{"formula": "hydroxylated (-111) face of monoclinic-phase HfO2 bearing 2.3 terminal and 2.3 bridging OH groups per square nanometer", "case": "surface Hf atom (bonded to 6 O, and to N of the adsorbate; 1.4 Å below the adsorbate-free surface's top heavy atom; one of 2 alike) beside reacted W(NtBu)2(NMe2)2 (turned into C12H31N4OW (with OH from the slab, on Hf and O)), coverage = 0.57/nm2", "xc": "PBEsol ΔSCF on r2SCAN+rVV10 geometries", "remark": "its lab check passed, but had no case like this; its calibration, in a metal, may not carry over; other products may be lower; less sure for a transition metal in a compound", "core-level Hf 4f7/2 binding energy (from the vacuum level of the adsorbate-free surface, calibrated to one measured line) [eV]": 21.02}